[DFT-PBEsol] Nb2PSe2 [P63/mmc, No. 194]: total magnetic moment per atom = 0.00 Bohr magnetons per atom
[DFT-HSE06] Cs2Mg3O4 [Ibam, No. 72]: total magnetic moment per atom = 0.00 Bohr magnetons per atom
[revTPSS] Hf3Os2AuIn [Cmmm]: total magnetic moment per atom = 0.00 Bohr magnetons per atom
[DFT-r2SCAN] Co16Fe8PSn7 [Fm-3m, No. 225]: total magnetic moment per atom = 1.53 Bohr magnetons per atom